Calculated properties

* interstitial H in amorphous In2O3 (in cells of 150 atoms): hybrid DFT (HSE06) (remark: a learned potential made the glass; not checked against measurements; the RPA puts such levels lower in energy) sample-to-sample spread (1σ) in the +1/-1 transition level, with each charge at its most stable site and only the hydride form at charge -1 0.08 eV
* a-SnO2:H_i: HSE06 (relaxed in HSE06) (remark: a learned potential made the glass; not checked against measurements; the RPA puts such levels lower in energy) sample-to-sample spread (1σ) in the +1/-1 transition level, with each charge at its most stable site and only the hydride form at charge -1 0.08 eV